Calculated properties

r2SCAN+rVV10 predicts that the reaction SiH3* + H* → SiH2* + H2(g) (elimination from an adsorbed fragment; the group's H leaves with the other site's H) at two bonded surface atoms (Ga-H and N-SiH3) on otherwise clean GaN(10-10) (1.32 nm² cell) has a Bader partial charge of the reacting gallium atom at the transition state of 1.61 e and a Bader partial charge of the reacting silicon atom at the transition state of 1.59 e.